With transition-state theory on HSE06-D3(BJ)//r²SCAN+rVV10, we obtain for MoO2Cl2 adsorbed on a full inhibitor layer of hexamethyldisilazane (bound by SiMe3(NHSiMe3) + H* → SiC3H9* + SiC3H11N; 2.8 per nm²) on a-SiO₂ slab with 4.1 surface OH per nm² (1.45 nm² supercell) (remark: not checked against measurements; one patch of a glass that a learned potential made; the slab has a lower form; with estimated vibrations) a log10 k_des (k_des in s⁻¹) for desorption of the intact molecule at 250 °C of 12.5.
With transition-state theory on optB88-vdW//r²SCAN+rVV10, we obtain for bis(cyclopentadienyl)dihydridomolybdenum adsorbed on 2×1-reconstructed Si(100) with both atoms of each dimer terminated by one H apiece (1.18 nm² supercell) (remark: not checked against measurements) a log10 k_des (k_des in s⁻¹) for desorption of the intact molecule at 150 °C of 10.5, a log10 k_des (k_des in s⁻¹) for desorption of the intact molecule at 250 °C of 11.7, a log10 k_des (k_des in s⁻¹) for desorption of the intact molecule at 350 °C of 12.6 and a log10 k_des (k_des in s⁻¹) for desorption of the intact molecule at 450 °C of 13.1.
Calculations on tricarbonyl(trimethylenemethane)ruthenium adsorbed on a full inhibitor layer of trichloro(propyl)silane (bound by Si(nPr)Cl3 + H* → SiC3H7Cl2* + HCl; 2.6 per nm²), less one molecule per cell, on amorphous Si3N4 with 4.3 NH2 and 4.3 NH per nm² (1.16 nm² cell) with transition-state theory on optB88-vdW//r²SCAN+rVV10 (remark: not checked against measurements; one patch of a glass that a learned potential made; the slab has a lower form; with estimated vibrations) yield a log10 k_des (k_des in s⁻¹) for desorption of the intact molecule at 150 °C of 11.0, a log10 k_des (k_des in s⁻¹) for desorption of the intact molecule at 250 °C of 12.3 and a log10 k_des (k_des in s⁻¹) for desorption of the intact molecule at 350 °C of 13.1.
Calculations on tricarbonyl(trimethylenemethane)ruthenium adsorbed on a full inhibitor layer of bis(dimethylamino)dimethylsilane (bound by SiMe2(NMe2)2 + H* → SiC4H12N* + C2H7N; 1.8 per nm²) on amorphous Al2O3 with 7.2 OH per nm² (1.11 nm² cell) with transition-state theory on ωB97M-V//r²SCAN+rVV10 (remark: not checked against measurements; one patch of a glass that a learned potential made; the slab has a lower form; with estimated vibrations) yield a log10 k_des (k_des in s⁻¹) for desorption of the intact molecule at 150 °C of 11.7 and a log10 k_des (k_des in s⁻¹) for desorption of the intact molecule at 250 °C of 12.9.
Calculations on bis(diethylamino)silane adsorbed on a full inhibitor layer of butanethiol (bound by BuSH → C4H9S* + ½ H2; 5.9 per nm²) on bare Mo(110) surface (1.54 nm² supercell) with transition-state theory on optB88-vdW//r²SCAN+rVV10 (remark: not checked against measurements; with estimated vibrations) yield a log10 k_des (k_des in s⁻¹) for desorption of the intact molecule at 150 °C of 11.7.
With transition-state theory on optB88-vdW//r²SCAN+rVV10, we obtain for HfI4 adsorbed on a full inhibitor layer of (dimethylamino)trimethylsilane (bound by SiMe3(NMe2) → SiC5H14N* + ½ H2; 2.0 per nm²) on bare W(110) surface (1.48 nm² supercell) (remark: not checked against measurements; it binds more strongly between the inhibitors; with estimated vibrations) a log10 k_des (k_des in s⁻¹) for desorption of the intact molecule at 150 °C of 11.6 and a log10 k_des (k_des in s⁻¹) for desorption of the intact molecule at 250 °C of 12.8.
With transition-state theory on r²SCAN+rVV10, we obtain for MoCl5 adsorbed on a full inhibitor layer of (dimethylamino)trimethylsilane (bound by SiMe3(NMe2) + H* → SiC3H9* + C2H7N; 2.5 per nm²) on amorphous Si₂N₂O (1.7 NH₂/nm², 3.4 OH/nm², 3.4 NH/nm²) (1.18 nm² supercell) (remark: not checked against measurements; one patch of a glass that a learned potential made; the slab has a lower form; with estimated vibrations) a log10 k_des (k_des in s⁻¹) for desorption of the intact molecule at 250 °C of 12.3.
With transition-state theory on optB88-vdW//r²SCAN+rVV10, we obtain for tetrakis(dimethylamido)hafnium adsorbed on a full inhibitor layer of iodoethane (bound by EtI → C2H4* + I* + ½ H2; 2.5 per nm²), less one molecule per cell, on bare Ru(0001) (1.57 nm² cell) (remark: not checked against measurements; the inhibitors move aside, over an unknown barrier; with estimated vibrations) a log10 k_des (k_des in s⁻¹) for desorption of the intact molecule at 150 °C of 12.8.
With transition-state theory on r²SCAN+rVV10, we obtain for bis(ethylcyclopentadienyl)ruthenium adsorbed on a full inhibitor layer of acetylacetone (enol) (bound by Hacac → C5H7O2* + ½ H2; 3.4 per nm²), less one molecule per cell, on bare TiN(100) (1.78 nm² cell) (remark: not checked against measurements; its electronic state is in doubt; with estimated vibrations) a log10 k_des (k_des in s⁻¹) for desorption of the intact molecule at 150 °C of 12.1.
Calculations on H2 adsorbed on a full inhibitor layer of ethanol (bound by EtOH → C2H5O* + ½ H2; 4.7 per nm²) on bare Cu(111) surface (1.48 nm² supercell) with transition-state theory on optB88-vdW//r²SCAN+rVV10 (remark: r2SCAN+rVV10 missed its lab check on layers' densities and losses) yield a log10 k_des (k_des in s⁻¹) for desorption of the intact molecule at 150 °C of 12.3, a log10 k_des (k_des in s⁻¹) for desorption of the intact molecule at 250 °C of 12.2, a log10 k_des (k_des in s⁻¹) for desorption of the intact molecule at 350 °C of 12.1 and a log10 k_des (k_des in s⁻¹) for desorption of the intact molecule at 450 °C of 12.1.
Calculations on Ge2H6 adsorbed on 2×1-reconstructed Ge(100) with both atoms of each dimer terminated by one H apiece (1.28 nm² supercell) with transition-state theory on optB88-vdW//r²SCAN+rVV10 (remark: not checked against measurements) yield a log10 k_des (k_des in s⁻¹) for desorption of the intact molecule at 150 °C of 11.5, a log10 k_des (k_des in s⁻¹) for desorption of the intact molecule at 250 °C of 12.3 and a log10 k_des (k_des in s⁻¹) for desorption of the intact molecule at 350 °C of 12.9.
With transition-state theory on rev-vdW-DF2//r²SCAN+rVV10, we obtain for tetrakis(tert-butoxo)hafnium adsorbed on a full inhibitor layer of trimethoxy(propyl)silane (bound by Si(nPr)(OMe)3 + H* → SiC5H13O2* + CH4O; 2.5 per nm²) on a-HfO₂ slab with 6.7 surface OH per nm² (1.19 nm² supercell) (remark: not checked against measurements; crowded by its periodic images; one patch of a glass that a learned potential made; with estimated vibrations) a log10 k_des (k_des in s⁻¹) for desorption of the intact molecule at 150 °C of 12.5.
Calculations on GeH4 adsorbed on 2×1 reconstruction of the Si₀.₅Ge₀.₅ (100) surface terminated with one hydrogen per dimerized atom (1.22 nm² supercell) with transition-state theory on r²SCAN+rVV10 (remark: not checked against measurements; one random arrangement of the alloy) yield a log10 k_des (k_des in s⁻¹) for desorption of the intact molecule at 150 °C of 12.8.
Calculations on tricarbonyl(trimethylenemethane)ruthenium adsorbed on a full inhibitor layer of aniline (bound by aniline + OH* → C6H6N* + H2O; 3.9 per nm²) on a-Ta₂O₅ slab with 4.7 surface OH per nm² (1.27 nm² supercell) with transition-state theory on ωB97M-V//r²SCAN+rVV10 (remark: not checked against measurements; one patch of a glass that a learned potential made; the slab has a lower form; with estimated vibrations) yield a log10 k_des (k_des in s⁻¹) for desorption of the intact molecule at 150 °C of 11.4 and a log10 k_des (k_des in s⁻¹) for desorption of the intact molecule at 250 °C of 12.6.